DFT results

Task: estimate the DFT-PBEsol result for a substitutional Co impurity at the Al site in Al1 Cu1 (No. 12) (Al site, Wyckoff position 4i, nearest neighbor Cu at 2.50 Å, β = 125°) (remark: not checked against measurements).
Answer: formation energy above that of the most favorable Co site, at the Cu-rich extreme where the formation energy of a native defect falls to zero 2.16 eV, formation energy above that of the most favorable Co site, at the Al-rich extreme where the formation energy of a native defect falls to zero 3.09 eV and formation energy above that of the most favorable Co site, for chemical potentials at the middle of their allowed range 2.62 eV